Computed values

At the r²SCAN+rVV10 level, a surface O atom (bonded to 3 W, and to Hf of the adsorbate; 0.1 Å above the adsorbate-free surface's top heavy atom; one of 2 alike) beside the adsorbed product of the step Hf(NMe2)4 → Hf(NMe2)3* + NMe2* on half-monolayer (2×1) phase of O in triply coordinated sites on W(110) (at a coverage of 0.88/nm²) (remark: the product may have lower forms) shows a shortest bond length O-W of 2.05 Å, a longest bond length O-W of 2.21 Å and a bond length O-Hf (to the adsorbate) of 2.22 Å. At the HISS level, the O_{C} defect in diamond (carbon) (total magnetic moment 1 μB for q = -1 and 0 μB for q = -2) (remark: such values missed their lab check) shows a vertical emission energy if radiative (electron capture at charge -1) of 0.08 eV, a vertical photoionization energy (electron release from charge -2) of 0.53 eV, a vertical emission energy if radiative (hole capture at charge -2) of 5.49 eV and a vertical photoionization energy (hole release from charge -1) of 5.94 eV.